[r²SCAN+rVV10] NaAlSe2 (I-42d): formation energy = -1.21 eV/atom
[r²SCAN+rVV10] Ga2TeSe2 (Cc): formation energy = -0.57 eV/atom
[HSE06 with spin-orbit coupling] zirconium telluride ZrTe4 (P4/mcc): band gap by HSE06 with spin-orbit coupling = 0.00 eV, topological band gap by HSE06 = 0.00 eV
[r²SCAN with independent particles and HSE06's gap] chalcopyrite MgGeP2: spread of the onset of absorption between polarisations = 0.16 eV, electronic permittivity by independent particles = 8.26
[r²SCAN] intermetallic NbAu (Cmme): formation energy = -0.14 eV/atom
[a photodiode's simulation (drift-diffusion, with HSE06's gap and AMSET on r²SCAN's bands)] GeSi2O6 (C2), wavelength: 248, thickness: 2000, diameter: 50, bias: 3, gap: HSE06, bands: semilocal: quantum efficiency at 248 nm = 0.00 %, bandwidth-efficiency product = 0.00 GHz
[r²SCAN+rVV10] MgMo3S4 (P-1): shear modulus = 52 GPa, Young's modulus = 133 GPa
[r²SCAN+rVV10] ZnIn2Te4 (I-4): static dielectric constant = 11.6
[r²SCAN] nickel ruthenium silicide Ni3RuSi2 (Pmc2_1): formation energy = -0.53 eV/atom
[r²SCAN+rVV10] defect chalcopyrite ZnGa2Te4 (I-4), (110) surface (remark: may be polar): surface energy = 0.56 J/m2
[derived from displacements and Berry phases for the dielectric response (r²SCAN+U)] Sr2Cu(OH)6 (P2_1/c): lowest polar vibration = 93 cm⁻¹
[HSE06+D3] Lu2SeS2 (Immm): formation energy = -2.22 eV/atom
[r²SCAN] Ti3Ta2C4 (P-3m1), (01-14) surface: work function = 3.95 eV
[r²SCAN] intermetallic BaCaPb (Pnma): shear modulus = 19 GPa, Young's modulus = 46 GPa
[a photodiode's simulation (drift-diffusion, with HSE06's gap and AMSET on r²SCAN's bands)] rock-salt BaO (Fm-3m): photodiode bandwidth = 1.61 GHz, bandwidth-efficiency product = 1.61 GHz, saturation current density = 584.8 A/cm², quantum efficiency at 193 nm = 100 %
[r²SCAN+U] Ba2V3O8(OH) (P2_1/m): formation energy = -2.73 eV/atom